Calculated properties

- AuGaTe₂ (P1), -0.5% equibiaxial strain in (001): PET-OMat-S+D3(BJ) (machine-learned potential) frequency of the lowest Γ-point optical mode (negative values denote imaginary frequencies) 26.65 cm^-1
- AlScIn₂N₄ (Cm): HSE calculated minimum direct energy gap 3.009 eV
- MgTiN2 (R-3m): GGA-PBEsol mean atomic volume 9.7 Å^3/atom
- MgV₂O₆ (C2/m): PBEsol+U+D3(BJ)-ATM calculated minimum direct energy gap 2.925 eV
- HfSc₃Ta₄Ga₄ (I4mm): r²SCAN ΔHf -0.43 eV atom⁻¹
- LaPtI (P-3m1), ε_biax = +2.25% in the (0001) plane, all other strains zero: rVV10 frequency of the lowest Γ-point optical mode (negative values denote imaginary frequencies) 39.60 cm^-1
- CSe₂ (Pa-3): rev-vdW-DF2 (remark: without LO-TO splitting) ω_max(Γ) 1239 cm^-1
- akimotoite (MgSiO₃) (R-3): GGA-PBEsol frequency of the lowest Γ-point optical mode (negative values denote imaginary frequencies) 282.6 cm^-1, average lattice thermal conductivity at 300 K 23.69 W/mK, basal-plane (⊥ c) lattice thermal conductivity at T = 300 K 26.23 W/mK, c-axis lattice thermal conductivity at 300 K 18.63 W/mK, mean κ_lat of the monoisotopic crystal at T = 300 K 24.14 W/mK; vs measured: MgSiO3 (enstatite, Pbca): thermal conductivity 4.34 W/(m K) (293 K), thermal conductivity 4.47 W/(m K) (293 K)
- CrPt₄ (I4/m): r²SCAN (remark: not the ground state) density of states N(E) averaged over approximately EF ± 0.2 eV 1.305 states/eV per atom, spin polarization ratio near the Fermi energy 43.83 %, maximum local spin moment 3.215 Bohr magnetons
- YCu₅ (F-43m): GGA-PBEsol bulk resistivity at room temperature 32.5 μΩ cm
- ordered Ge₀.₁₂₅Si₀.₈₇₅ (Pmm2), uniaxial strain ∥ [001]: +2%: r²SCAN mean atomic volume 20.6 Å^3/atom
- AgCuAl2Te4 (I-42m): r²SCAN frequency of the lowest Γ-point optical mode (negative values denote imaginary frequencies) 49.27 cm^-1, average lattice thermal conductivity at 300 K 4.014 W/mK, basal-plane (⊥ c) lattice thermal conductivity at T = 300 K 4.342 W/mK, c-axis lattice thermal conductivity at 300 K 3.358 W/mK, mean κ_lat of the monoisotopic crystal at T = 300 K 4.065 W/mK
- RbNaMgO₂ (C2/c): GGA-PBEsol VRH shear modulus G 15.48 GPa, polycrystalline Young's modulus (Hill) 42.37 GPa, Voigt-Reuss-Hill Poisson ratio ν_VRH 0.368, longitudinal sound speed in the polycrystalline material 4.636 km/s, polycrystalline transverse sound velocity 2.117 km/s
- SrCaNI (P-6m2): GGA-PBEsol (remark: without LO-TO splitting) ω_max(Γ) 438 cm^-1
- AgCuIn₂SeSTe₂ (P1): r2SCAN0 calculated bandgap 1.84 eV
- Sn₂GeSi₉ (P3m1), uniaxial strain ∥ [0001]: +2.4%: r2SCAN-L mean atomic volume 22.8 Å^3/atom